DFT results

B2 MoW in No. 221 by LDA -> volume 15.2 Å^3/atom